1. C10H13ClN3O3P (space group P-1): r2SCAN+rVV10 distance to the next valence band 0.06 eV
2. Sr2Zn3InGe4 (space group P-4m2): r²SCAN nearest neighbours (Zn–Ge) 2.49 Å, nearest neighbours (In–Ge) 2.73 Å, nearest neighbours (Sr–Ge) 3.37 Å